First-principles data

Q: What does HSE06 on r2SCAN geometries give for an In atom (neighbours O at 2.11, 2.13, 2.19, 2.24 and 2.32 Å; nearest metal Zn at 3.11 Å; 4.28 Å from the defect) at an O vacancy (charge +1; the missing O was bonded to 1 In, 1 Ga and 1 Zn; nearest metals Ga at 1.7 Å, Zn at 2.1 Å, In at 2.4 Å, Zn at 3.0 Å and Ga at 3.5 Å) in InGaZnO4 in the amorphous phase (remark: not checked against measurements; a learned potential made the glass; this method's Ga and In couplings were 30 to 70% too small in two measured radicals; the isotropic part lacks core polarization; this form is never the stable one in HSE06)?
A: The A_iso(¹¹⁵In) is 69.5 MHz, the smallest-magnitude principal value of the ¹¹⁵In hyperfine tensor is 68.3 MHz, the principal ¹¹⁵In hyperfine coupling constant of intermediate magnitude is 68.8 MHz and the largest-magnitude eigenvalue of the In-115 hyperfine matrix is 71.4 MHz.